Calculated properties

Q: What does r²SCAN+rVV10//rev-vdW-DF2 give for Al(CH2CHCH2)(CH3)* on Al/Ni-terminated NiAl(110) (remark: the same calculation in rev-vdW-DF2 missed its lab check)?
A: The formation energy (against Al(s), CH4(g) and H2(g)) is 2.84 eV.

Q: What does rev-vdW-DF2 give for Al(CH3CH(CH2)CH3)2I adsorbed on Al/Sc-terminated Al3Sc(111) (remark: an adsorbate has partly split; some starts fell apart, so it may be short-lived)?
A: The shortest bond from adsorbate Al to surface Al is 2.67 Å, the shortest bond from adsorbate Al to surface Sc is 2.98 Å, the shortest bond from adsorbate H to surface Sc is 2.23 Å, the shortest bond from adsorbate I to surface Sc is 2.95 Å, the shortest bond from adsorbate I to surface Al is 3.02 Å and the longest Al-C bond length within the adsorbate is 2.02 Å.

Q: What does PBEsol ΔSCF on HSE06 geometries give for an In atom (bonded to 5 O at 2.06 to 2.16 Å; 2.6 Å from the defect's centre; 3.2 Å into the amorphous In3GaZn2O8 from the interface) at N on O's site with added H (charge +2; 1.6 Å into the amorphous In3GaZn2O8 from the interface) in a stack of a-HfO2/a-In3GaZn2O8 stack (remark: atoms' shifts narrowly missed their lab check; one small model of the interface; includes a wider rearrangement of the stack; a lower structure may be missing)?
A: The core-level In 3d binding-energy shift (relative to the mean line inside the amorphous In3GaZn2O8 without the defect) is 0.28 eV, the initial-state part of the In 3d shift (relative to the mean line inside the amorphous In3GaZn2O8 without the defect) is 0.30 eV and the final-state (screening) part of the In 3d shift (relative to the mean line inside the amorphous In3GaZn2O8 without the defect) is -0.02 eV.

Task: estimate the ωB97M-V/SMD//B3LYP-D4 with no outer waters result for the triply charged cation [RuF(H2O)5]³⁺ in water (octahedral triplet, two unpaired electrons).
Answer: Wiberg bond order from Ru to F 0.79, lowest Wiberg bond order from Ru to water 0.41 and highest Wiberg bond order from Ru to water 0.46

Q: What does scalar-relativistic Hartree-Fock give for a pair of neutral V and Hg atoms in vacuum (lowest electronic state found, relative to the separated-atom limit) (remark: not checked against measurements)?
A: The interaction energy (0.7 Å apart) is 753.1 eV, the interaction energy (0.8 Å apart) is 444.1 eV, the interaction energy (0.9 Å apart) is 273.8 eV, the interaction energy (1 Å apart) is 174.9 eV, the interaction energy (1.1 Å apart) is 114.7 eV and the interaction energy (1.2 Å apart) is 77.21 eV.

Q: What does a mean-field microkinetic model on r²SCAN+rVV10//rev-vdW-DF2 (worse than guessing on published processes) give for Mo thermal ALD on Mo(110) with MoO2I2 as the precursor and B2H6 as the co-reactant (doses: 10 Pa for 2 s then 100 Pa for 10 s, with 5 s purges) (remark: this model missed its lab check; saturation is unsure, as dense layers rebuild the surface; no growth of Mo, with solid B favoured; that may be false, as this functional puts deposition too far uphill)?
A: The net Mo growth per cycle (300 °C) is 0.00 atoms/nm² and the net Mo growth per cycle (400 °C) is 0.00 atoms/nm².

Q: What does r²SCAN+rVV10 give for wurtzite AlN with B on 25% of the cation sites, with the dopants confined to every second basal plane (stress-free, Al36B12N48 cell) (remark: not checked against measurements)?
A: The lattice constant a is 3.009 Å and the lattice constant c is 4.762 Å.

Task: estimate the LAK on r²SCAN geometries result for an O atom (bonded to 2 In and 1 Ga; to 3 In and 1 Ga without the defect; 3.96 Å from the defect) at interstitial H (charge -1; as a hydroxyl; nearest metals In at 2.4 Å, Ga at 2.5 Å, In at 2.5 Å, In at 2.7 Å and Ga at 3.0 Å) in amorphous In-Ga oxide (In:Ga = 1:1) (remark: such values missed their lab check; a learned potential made the glass; metals trap two of the electrons, and in HSE06 such forms are almost never as stable as charge +1; includes a lasting rearrangement of the glass).
Answer: quadrupole coupling C_Q of ¹⁷O 4.50 MHz

Q: What does r²SCAN ΔSCF on r²SCAN+rVV10 geometries give for a C atom (in C7H12NOZr; bonded to 3 H and N; one of 2 alike) of the adsorbed product of the step O-Zr(C5H5)(NMe2)2* + H2O → O-Zr(C5H5)(NMe2)(OH)* + HNMe2 (earlier: ZrCp(NMe2)3 binds at O-H and loses NMe2 as HNMe2) on α-cristobalite SiO2(101) surface with 4.9 single silanol groups per nm² (surface concentration Γ = 0.61 nm⁻²) (remark: its lab check passed, but had no case like this; the product may have lower forms)?
A: The core-level C 1s binding energy (from the vacuum level of the adsorbate-free surface, calibrated to one measured line) is 291.07 eV.

Task: estimate the PBEsol on r²SCAN geometries result for slip by 1/6[-1-12] on (111) in TiC [Fm-3m] (remark: not checked against measurements).
Answer: fault energy after the whole slip (relaxed only along the normal) 2936 mJ/m²

Task: estimate the HSE06 on r²SCAN geometries result for an O atom (bonded to 3 In and 1 Zn; 3.85 Å from the defect) at interstitial H (charge +1; as a hydroxyl; nearest metals In at 2.6 Å, Zn at 2.6 Å, In at 2.7 Å, In at 2.9 Å and In at 3.0 Å) in indium zinc oxide (amorphous, 1 In per 1 Zn) (remark: such values missed their lab check; a learned potential made the glass; includes a lasting rearrangement of the glass).
Answer: quadrupole coupling C_Q of ¹⁷O -2.13 MHz

Task: estimate the DFT-HSE06 result for intralayer interstitial Cr in free-standing monolayer WSe2 (2H phase) (remark: the same atoms are lower as another defect; such sites, shapes and spins missed their lab check).
Answer: net spin moment (charge +2) 0.0 μB, distance from the Cr atom to its nearest neighbour, W (charge +2) 2.32 Å, Bader charge of the Cr atom (charge +2) 0.70 e, net spin moment (charge +1) 1 μB, distance from the Cr atom to its nearest neighbour, W (charge +1) 2.32 Å and Bader charge of the Cr atom (charge +1) 0.72 e